First-principles data

Task: estimate the HSE06 result for the heazlewoodite-type Ni3Se2(0001) surface (14.2 Å film).
Answer: DOS within ~0.2 eV of EF 0.434 states/eV per atom

Task: estimate the r²SCAN result for Cd4SiGeSe8 (Amm2).
Answer: average bond length from Si to its 4 closest atoms 2.283 Å